Formula	Symmetry	Case	Method	Result	experiment
ZrWAlC	P-6m2	-	r2SCAN meta-GGA	DOS within ~0.2 eV of EF 0.552 states/eV per atom	-
HfRh3	Pm-3m	-2.4% equibiaxial strain in (001)	WC	DOS within ~0.2 eV of EF 0.842 states/eV per atom; Fermi-surface average of vF 4.516 10⁵ m/s	-
SrRh2P2	I4/mmm	-	DFT (PBEsol)	DOS within ~0.2 eV of EF 0.555 states/eV per atom; direction-averaged Drude plasma frequency 4.356 eV; ab-plane unscreened plasma frequency 4.333 eV; ωp ∥ c 4.401 eV; ρ × λ (directional average) 13.92 10⁻¹⁶ Ω m²; resistivity–mean free path product in the basal plane 13.43 10⁻¹⁶ Ω m²	-
trigonal Mg3Sb2	-	-0.5% strain applied along the [11-20] axis	HSE06@PBE	computed bandgap 0.53 eV	unstrained Mg3Sb2 (α, P-3m1): band gap = 0.82 eV (298 K)